DFT results

## monoclinic intermetallic Sm5Ir2 [C2/c]
r²SCAN results
average QTAIM atomic volume of Sm: 24.4 Å3
average QTAIM atomic volume of Ir: 35.7 Å3

## tetragonal potassium europium copper telluride (KEuCu2Te4) [P4mm]
r2SCAN+rVV10 results
average QTAIM atomic volume of K: 20.8 Å3
average QTAIM atomic volume of Eu: 20.1 Å3
average QTAIM atomic volume of Cu: 15.3 Å3
average QTAIM atomic volume of Te: 35.7 Å3

## orthorhombic lanthanum scandium carbide (LaScC) [Pmmn]
r2SCAN+rVV10 results
average QTAIM atomic volume of La: 35.3 Å3
average QTAIM atomic volume of Sc: 14.3 Å3
average QTAIM atomic volume of C: 19.5 Å3

## monoclinic Pa6P2Te3S [C2/m]
r2SCAN+rVV10 results
average QTAIM atomic volume of Pa: 22.2 Å3
average QTAIM atomic volume of P: 22.8 Å3
average QTAIM atomic volume of Te: 32.5 Å3
average QTAIM atomic volume of S: 21.2 Å3

## tetragonal intermetallic Ti2VZn [P4/mmm]
r²SCAN results
average QTAIM atomic volume of Ti: 12.6 Å3
average QTAIM atomic volume of V: 18.5 Å3
average QTAIM atomic volume of Zn: 19.1 Å3

## rhombohedral strontium gallium phosphide (SrGa2P2) [R-3m]
r²SCAN results
average QTAIM atomic volume of Sr: 18.6 Å3
average QTAIM atomic volume of Ga: 17.8 Å3
average QTAIM atomic volume of P: 28.8 Å3

## tetragonal intermetallic Y2Pd9Ag [P4/mmm]
r²SCAN results
average QTAIM atomic volume of Y: 13.0 Å3
average QTAIM atomic volume of Pd: 17.6 Å3
average QTAIM atomic volume of Ag: 15.4 Å3

## tetragonal Ba3CoN2F [P4/mmm]
r²SCAN results
average QTAIM atomic volume of Ba: 26.3 Å3
average QTAIM atomic volume of Co: 19.1 Å3
average QTAIM atomic volume of N: 18.2 Å3
average QTAIM atomic volume of F: 15.3 Å3

## monoclinic barium aluminum tantalum oxide (BaAlTaO5) [C2/c]
r²SCAN results
average QTAIM atomic volume of Ba: 23.1 Å3
average QTAIM atomic volume of Al: 3.7 Å3
average QTAIM atomic volume of Ta: 9.0 Å3
average QTAIM atomic volume of O: 15.4 Å3

## Ca2Mg3Cu [P63/mmc]
r²SCAN results
average QTAIM atomic volume of Ca: 17.4 Å3
average QTAIM atomic volume of Mg: 22.6 Å3
average QTAIM atomic volume of Cu: 47.2 Å3

## V2RuIr [Immm]
r²SCAN results
average QTAIM atomic volume of V: 9.1 Å3
average QTAIM atomic volume of Ru: 16.7 Å3
average QTAIM atomic volume of Ir: 19.3 Å3

## monoclinic intermetallic BaMg3In2 [C2/m]
r²SCAN results
average QTAIM atomic volume of Ba: 32.0 Å3
average QTAIM atomic volume of Mg: 11.5 Å3
average QTAIM atomic volume of In: 54.0 Å3

## hexagonal lanthanum nickel arsenide (LaNiAs) [P-6m2]
r²SCAN results
average QTAIM atomic volume of La: 21.5 Å3
average QTAIM atomic volume of Ni: 16.5 Å3
average QTAIM atomic volume of As: 23.7 Å3

## monoclinic magnesium gallium arsenide (MgGa2As2) [P2/m]
r²SCAN results
average QTAIM atomic volume of Mg: 6.9 Å3
average QTAIM atomic volume of Ga: 17.7 Å3
average QTAIM atomic volume of As: 31.2 Å3

## monoclinic zinc aluminum fluoride (ZnAlF5) [C2/c]
r²SCAN results
average QTAIM atomic volume of Zn: 9.0 Å3
average QTAIM atomic volume of Al: 3.0 Å3
average QTAIM atomic volume of F: 13.6 Å3

## NbFeCoZn [F-43m]
r²SCAN results
average QTAIM atomic volume of Nb: 13.9 Å3
average QTAIM atomic volume of Fe: 13.1 Å3
average QTAIM atomic volume of Co: 13.4 Å3
average QTAIM atomic volume of Zn: 12.5 Å3

## CaCu5In [I-4m2]
r²SCAN results
average QTAIM atomic volume of Ca: 12.9 Å3
average QTAIM atomic volume of Cu: 15.6 Å3
average QTAIM atomic volume of In: 18.1 Å3

## triclinic C16H19IO3S [P-1]
r2SCAN+rVV10 results
average QTAIM atomic volume of C: 9.2 Å3
average QTAIM atomic volume of H: 6.8 Å3
average QTAIM atomic volume of O: 16.9 Å3
average QTAIM atomic volume of S: 6.8 Å3
average QTAIM atomic volume of I: 42.4 Å3

## orthorhombic intermetallic Hf3Nb3Al2 [Pmmm]
r²SCAN results
average QTAIM atomic volume of Hf: 17.3 Å3
average QTAIM atomic volume of Nb: 20.2 Å3
average QTAIM atomic volume of Al: 19.0 Å3

## SrZn3Sb3 [R-3]
r2SCAN+rVV10 results
average QTAIM atomic volume of Sr: 20.7 Å3
average QTAIM atomic volume of Zn: 17.4 Å3
average QTAIM atomic volume of Sb: 39.7 Å3

## monoclinic intermetallic Sc2Co4Ga3 [C2/m]
r²SCAN results
average QTAIM atomic volume of Sc: 10.0 Å3
average QTAIM atomic volume of Co: 14.7 Å3
average QTAIM atomic volume of Ga: 15.4 Å3

## monoclinic NaGaSeS [Cc]
r2SCAN+rVV10 results
average QTAIM atomic volume of Na: 10.1 Å3
average QTAIM atomic volume of Ga: 13.3 Å3
average QTAIM atomic volume of Se: 37.6 Å3
average QTAIM atomic volume of S: 33.4 Å3

## Cr2Pu5S12 [C2/m]
r²SCAN results
average QTAIM atomic volume of Cr: 9.5 Å3
average QTAIM atomic volume of Pu: 19.6 Å3
average QTAIM atomic volume of S: 26.1 Å3

## monoclinic gallium tin iodide (Ga2SnI8) [C2/m]
r2SCAN+rVV10 results
average QTAIM atomic volume of Ga: 15.4 Å3
average QTAIM atomic volume of Sn: 25.2 Å3
average QTAIM atomic volume of I: 51.9 Å3